{"compound": "GaAlAs2 (P-4m2) with Mg on 12.5% of the Ga sites (1.4×10²¹ cm⁻³)", "system": "ordered alloy, periodic array of neutral dopants, at the undoped r2SCAN lattice, no spin-orbit coupling", "method": "HSE06 on r2SCAN geometries", "remark": "not checked against measurements", "rms hole–impurity matrix element times supercell volume at momentum transfer 0.78 Å⁻¹, 0.23 eV from the band edge [eV Å³]": 51}
{"compound": "bulk CdTe (F-43m) in which 3.12% of the tellurium sites are occupied by arsenic (impurity density 4.5×10²⁰ cm⁻³)", "system": "periodic array of neutral dopants, at the undoped r2SCAN+rVV10 lattice, no spin-orbit coupling", "method": "TASK on r2SCAN geometries", "remark": "not checked against measurements", "rms hole–impurity matrix element times supercell volume at momentum transfer 0.48 Å⁻¹, 0.18 eV from the band edge [eV Å³]": 84}